We ran B3LYP-D4/C-PCM on the second transition state in the aqueous cleavage of the Si-Si bond of Si(SiH3)(OH)2-SiH3 (a cluster model of silicon) by two HF (3 further explicit waters, etchant at 1 mol/L, its parts already together, associative path; at this point: Si-Si breaks and 3 H transfers) and found that its length of the Si–Si bond to the leaving group is 3.525 angstrom and its absolute value of the imaginary frequency is 47 cm⁻¹. When the first transition state in the aqueous cleavage of the Si-Si bond of Si(OH)3-SiH3 (a cluster model of silicon) by OH⁻ (4 further explicit waters, etchant at 1 mol/L, associative path; at this point: Si-O forms) is calculated with B3LYP-D4/C-PCM, the length of the Si–Si bond to the leaving group is 2.333 angstrom, the absolute value of the imaginary frequency is 146 cm⁻¹, the Si-O distance (forming bond) is 2.406 angstrom and the ∠(forming bond, bond to LG) is 77 degrees. When the first transition state in the aqueous oxidation of the Si-Si bond of Si(SiH3)2(OH)-SiH3 (a cluster model of silicon) by HO2⁻ (no further explicit waters, etchant at 1 mol/L, multistep oxidation; at this point: Si-O forms and H transfer) is calculated with B3LYP-D4/C-PCM, the length of the Si–Si bond to the leaving group is 2.354 angstrom, the absolute value of the imaginary frequency is 163 cm⁻¹, the Si-O distance (forming bond) is 2.782 angstrom and the ∠(forming bond, bond to LG) is 173 degrees. When the gas-phase silylation Si(CH3)4 + Si2H6 → CH3Si(CH3)2SiH3 + SiH3CH3 is calculated with ωB97X-D3(BJ), the Si-Si distance (new bond in the first product) is 2.33 Å, the Si-Si Mayer bond order (new bond in the first product) is 0.93, the partial charge on the reaction-site silicon of the first product (Hirshfeld) is 0.29 e, the Si-C bond length in the second product (bond formed by the reaction) is 1.87 angstrom, the Mayer bond order between the newly bonded Si and C atoms in the second product is 1.10 and the Hirshfeld charge on Si in the second product is 0.31 e.